DFT results

crystal	symmetry	method	mean Cs Bader volume [Å³]	mean Ni Bader volume [Å³]	mean Np Bader volume [Å³]	mean Se Bader volume [Å³]
CsNiNpSe3 (cesium nickel neptunium selenide)	P21/m, no. 11	r2SCAN+rVV10	37.2	13.8	20.9	34.6